Computed values

1. Ca2MgNBi (P4/mmm, no. 123): r2SCAN modulus of rigidity (Hill average) 53.86 GPa, Hill-averaged Young's modulus 126.7 GPa, max. Γ phonon freq. (computed cell) 415.5 1/cm, polycrystalline Poisson's ratio ν (Hill average) 0.176, speed of sound (longitudinal, polycrystalline) 5.178 km/s, polycrystalline transverse sound velocity 3.247 km/s
2. In2PAs (P2_1/m, no. 11): LDA modulus of rigidity (Hill average) 30.42 GPa, Hill-averaged Young's modulus 78.18 GPa, polycrystalline Poisson's ratio ν (Hill average) 0.285, empirically estimated Vickers hardness 4.594 GPa, speed of sound (longitudinal, polycrystalline) 4.352 km/s
3. barium zirconium platinum oxide (Ba2ZrPtO6) (Fm-3m, no. 225): r2SCAN modulus of rigidity (Hill average) 96.78 GPa, Hill-averaged Young's modulus 245.2 GPa, elastic tensor component C11 342.8 GPa, elastic tensor component C12 91.23 GPa, elastic tensor component C44 81.14 GPa
4. In4GaAsP4 (R3m): PET-OMat-S (machine-learned potential) modulus of rigidity (Hill average) 31.36 GPa, Hill-averaged Young's modulus 79.68 GPa, elastic tensor component C11 103.8 GPa, elastic tensor component C12 37.12 GPa, elastic tensor component C13 30.27 GPa, elastic tensor component C33 118.2 GPa
5. AsCrF6 (R-3, no. 148): PET-OMat-S (machine-learned potential) modulus of rigidity (Hill average) 27.78 GPa, Hill-averaged Young's modulus 63.53 GPa, elastic tensor component C11 62.46 GPa, elastic tensor component C12 -4.99 GPa, elastic tensor component C13 23.34 GPa, elastic tensor component C33 72.50 GPa
6. intermetallic Hf2Ru3Sn (P-3m1, no. 164): PBEsol modulus of rigidity (Hill average) 115.0 GPa, Hill-averaged Young's modulus 293.3 GPa, elastic tensor component C11 370.8 GPa, elastic tensor component C12 141.7 GPa, elastic tensor component C13 143.4 GPa
7. AuInTe2 (P1): PET-OMAD-S (machine-learned potential) modulus of rigidity (Hill average) 12.15 GPa, Hill-averaged Young's modulus 31.46 GPa, polycrystalline Poisson's ratio ν (Hill average) 0.295, speed of sound (longitudinal, polycrystalline) 2.293 km/s, polycrystalline transverse sound velocity 1.237 km/s, Debye temperature from elastic constants 132.8 K
8. titanium niobium aluminum carbide (TiNb4AlC2) (P-6m2, no. 187): MACE-MPA-0 (machine-learned potential) modulus of rigidity (Hill average) 54.08 GPa, Hill-averaged Young's modulus 147.4 GPa, elastic tensor component C11 262.0 GPa, elastic tensor component C12 166.9 GPa, elastic tensor component C13 115.4 GPa, elastic tensor component C33 288.6 GPa
9. intermetallic TiAuAl2 (P4/mmm, no. 123): MACE-MPA-0 (machine-learned potential) modulus of rigidity (Hill average) 70.64 GPa, Hill-averaged Young's modulus 180.1 GPa, elastic tensor component C11 205.8 GPa, elastic tensor component C12 87.81 GPa, elastic tensor component C13 102.7 GPa, elastic tensor component C33 202.3 GPa
10. TiBa2S2Te2 (I4/mmm, no. 139): SevenNet-l3i5 (machine-learned potential) modulus of rigidity (Hill average) 13.22 GPa, Hill-averaged Young's modulus 34.73 GPa, elastic tensor component C11 81.32 GPa, elastic tensor component C12 36.34 GPa, elastic tensor component C13 12.52 GPa, elastic tensor component C33 32.81 GPa
11. CdSrSSe (R3m, no. 160): PBEsol modulus of rigidity (Hill average) 21.50 GPa, Hill-averaged Young's modulus 57.60 GPa, elastic tensor component C11 89.95 GPa, elastic tensor component C12 51.01 GPa, elastic tensor component C13 42.64 GPa
12. sodium yttrium osmium hydride (NaYOsH6) (F-43m, no. 216): PBEsol+D3(BJ) modulus of rigidity (Hill average) 51.18 GPa, Hill-averaged Young's modulus 126.3 GPa, elastic tensor component C11 145.7 GPa, elastic tensor component C12 45.64 GPa, elastic tensor component C44 51.95 GPa